Simulation summary

formula	case	method	remark	log10 k_HPL at 100 °C (k in cm³/molecule/s)	log10 k_HPL at 200 °C (k in cm³/molecule/s)	log10 k_HPL at 300 °C (k in cm³/molecule/s)	log10 k_HPL at 400 °C (k in cm³/molecule/s)
gas-phase reaction of Ru(cod)(CO)2 with CH4 to give RuH(CH3)(cod)(CO)2	cod: 1,5-cyclooctadiene	transition-state theory with Eckart tunneling on PW6B95-D3(BJ)//ωB97X-D3(BJ)	the same calculation in ωB97M-V missed its lab check on rates; may be far slower at low pressure	-24.6	-22.3	-20.7	-19.6
the gas-phase ligand exchange Ni(acac)2 + SiH2I2 → Ni(acac)I + SiH2IOC(CH3)(CHC(CH3)(O))	acac: acetylacetonate	transition-state theory with Eckart tunneling on PBE0-D3(BJ)//ωB97X-D3(BJ)	not checked against measurements; a ground state's spin is unsure; overstated, as the saddle lies below the reactants	-18.7	-18.3	-18.1	-17.9
homogeneous gas reaction in which TaH2(CH3O)3 and AlH3 swap ligands to yield TaH3(CH3O)2 and AlH2(CH3O)	-	transition-state theory with Eckart tunneling on PBE0-D3(BJ)//ωB97X-D3(BJ)	not checked against measurements; in ωB97M-V at 300 °C it's limited by collisions, so only an upper bound; overstated, as the saddle lies below the reactants; the pair may be trapped as a complex	-9.6	-9.4	-9.4	-9.3
the gas-phase protolysis MoH2Cp2 + HN(CH3)2 → MoH(N(CH3)2)Cp2 + H2	-	transition-state theory with Eckart tunneling on PBE0-D3(BJ)//ωB97X-D3(BJ)	the same calculation in ωB97M-V missed its lab check on rates	-53.3	-45.2	-39.8	-36.0
gas-phase protolysis TaH3Cp2 + CH3CH2OH → TaH2(CH3CH2O)Cp2 + H2	-	transition-state theory with Eckart tunneling on ωB97M-V//ωB97X-D3(BJ)	this method missed its lab check on rates	-32.6	-28.8	-26.3	-24.6
gas-phase proton-transfer reaction NbHCl4 + H2 → NbH2Cl3 + HCl	-	transition-state theory with Eckart tunneling on r2SCAN-D4//ωB97X-D3(BJ)	the same calculation in ωB97M-V missed its lab check on rates	-29.4	-25.6	-23.2	-21.5
gas-phase abstraction from Ta(CH3)3Cl2 by CH3 to form Ta(CH2)(CH3)2Cl2 and CH4	-	transition-state theory with Eckart tunneling on ωB97M-V//ωB97X-D3(BJ)	not checked against measurements	-17.3	-16.4	-15.7	-15.2
homogeneous gas reaction in which SiHCl3 and SiF4 swap ligands to yield SiHCl2F and SiClF3	-	transition-state theory with Eckart tunneling on CCSD(T)//ωB97X-D3(BJ)	not checked against measurements	-39.6	-34.3	-30.8	-28.3
gas-phase abstraction Rh(acac)(cod) + CH3 → Rh(CH3C(O)CHC(CH2)O)(cod) + CH4	acac: acetylacetonate, cod: 1,5-cyclooctadiene	transition-state theory with Eckart tunneling on ωB97M-V//ωB97X-D3(BJ)	not checked against measurements	-18.2	-17.3	-16.6	-16.0
gas-phase proton-transfer reaction Nb(CH3)3Cl2 + HCOOH → Nb(HCOO)(CH3)3Cl + HCl	-	transition-state theory with Eckart tunneling on PW6B95-D3(BJ)//ωB97X-D3(BJ)	the same calculation in ωB97M-V missed its lab check on rates	-16.9	-16.5	-16.2	-15.9
formation of RhH(GeH3)Cl3 from RhCl3 and GeH4 by gas-phase oxidative addition	-	transition-state theory with Eckart tunneling on PW6B95-D3(BJ)//ωB97X-D3(BJ)	the same calculation in ωB97M-V missed its lab check on rates; a ground state's spin is unsure; part of the path wasn't followed, so the barrier may be higher; overstated, as the saddle lies below the reactants; may be far slower at low pressure	-9.6	-9.9	-10.4	-10.7
gas-phase abstraction from Zn(CH3)2 by NH2 to form Zn(CH2)(CH3) and NH3	-	transition-state theory with Eckart tunneling on r2SCAN-D4//ωB97X-D3(BJ)	-	-13.7	-13.5	-13.3	-13.1
homogeneous gas reaction in which NiHCl and SiH4 swap ligands to yield NiH2 and SiH3Cl	-	transition-state theory with Eckart tunneling on PW6B95-D3(BJ)//ωB97X-D3(BJ)	not checked against measurements	-18.9	-17.5	-16.5	-15.8
homogeneous gas reaction Ta(CH3O)5 + O → Ta(CH3O)4(HCHO) + OH (abstraction by O)	-	transition-state theory with Eckart tunneling on PBE0-D3(BJ)//ωB97X-D3(BJ)	not checked against measurements; overstated, as the saddle lies below the reactants	-9.2	-9.2	-9.2	-9.2
gas-phase proton-transfer reaction Ta(CH3)3(NH2)Cl + NH3 → Ta(CH3)3(NH2)2 + HCl	-	transition-state theory with Eckart tunneling on ωB97M-V//ωB97X-D3(BJ)	this method missed its lab check on rates; a lower saddle may exist	-23.4	-21.3	-19.9	-18.9
the gas-phase ligand exchange TaH3Br2 + SiH4 → TaH4Br + SiH3Br	-	transition-state theory with Eckart tunneling on PBE0-D3(BJ)//ωB97X-D3(BJ)	not checked against measurements	-25.8	-22.1	-19.9	-18.8